Calculated properties

Crystal  Case  Theory  Remark  Result
Al(CH₃)₃_ads → Al(CH₃)₂_ads + CH₃_ads on CuAl₂(001) (θ phase, Al termination, 21.9 preadsorbed Cu/nm²)  1.46 nm² cell  r2SCAN+rVV10//rev-vdW-DF2  this method puts whole depositions too far uphill; the surface itself rearranges; the layer rearranges into a lower form than its reference; an adsorbed state may be short-lived; the layer has a lower arrangement that the search missed; the layer is metastable; the products may have a lower form, or attract  ΔE_rxn (species adsorbed separately) 0.05 eV
Si(100)-(2×1)-H phase with all dimers doubly occupied as H–Si–Si–H  band of the antisymmetric C-H stretch of CH3 bonded to C (2 modes per cell) at the reacting site after the step Si-H* + Hf(NEtMe)4 → Si-NEtMe* + HfH(NEtMe)3, 1.2 nm² cell  r2SCAN+rVV10  the product may have lower forms  intensity-weighted average harmonic wavenumber 3098 cm^-1; anharmonic vibrational frequency in the Morse approximation 2969 cm^-1; ω_harm (D in place of H) 2295 cm^-1
amorphous InGaZnO4  Zn atom (bonded to 3 O; 2.81 Å from the defect) at an O vacancy holding two H (charge +2; as one H on metal and a hydroxyl; the missing O was bonded to 2 Ga and 1 Zn; nearest metals Ga at 2.0 Å, Zn at 2.1 Å, Ga at 2.5 Å, Ga at 3.1 Å and In at 3.4 Å)  HSE06 on r2SCAN geometries  such values missed their lab check; a learned potential made the glass  C_Q(⁶⁷Zn) 52.5 MHz
reaction CoCp(CO)* → Co(CO)* + (Cp)* on Co/Si-terminated CoSi(100)  -  harmonic transition-state theory on r2SCAN+rVV10//rev-vdW-DF2  the same calculation in rev-vdW-DF2 missed its lab check on barriers; the slab's lower magnetic state isn't used  log10 of the forward rate constant in s⁻¹ at 200 °C -1.1; log10 of the forward rate constant in s⁻¹ at 300 °C 1.5; log10 of the forward rate constant in s⁻¹ at 400 °C 3.3